NbS2 in P-6m2, As on the S site (site 3 of 4), 1 of 24 replaced by MACE-MPA-0 (machine-learned potential) (remark: doubtful: it includes the strain energy of another functional's geometry) => substitution energy 1.98 eV
W6Ag in C2/m by PBEsol => lowest optical phonon at the zone centre (negative if imaginary) 113.4 cm⁻¹
K4HClBr2 in P2/m, neutral Br vacancy (site 2 of 2), 32-atom cell by AM05 => net spin moment of the cell 1 μB, largest spin moment on one atom 0.129 μB
Rb2CdZn2S4 in C2/m, (010) surface, 3.9 Å film by PBEsol => calculated smallest direct gap 2.558 eV
ThNAt in P4/nmm, Ge substituting for N, 1 in 8 by HSEsol => calculated widest gap near the Fermi level 1.484 eV, calculated gap between filled and empty levels 0.000 eV, net spin moment of the cell 1 μB, largest spin moment on one atom 0.314 μB
Hf2AsP in R-3m, W substituting for Hf, 1 in 32 by AM05 => density of states within about 0.4 eV of the Fermi level 0.401 states/eV per atom
CaCuO2 in P4/mmm by SOGGA => density of states within about 0.4 eV of the Fermi level 0.189 states/eV per atom
Ag5Cu6Al in Cm, neutral Ag vacancy defect (next to 7 Ag and 6 Cu), periodic cell with 36 atoms by HISS => density of states within about 0.4 eV of the Fermi level 0.208 states/eV per atom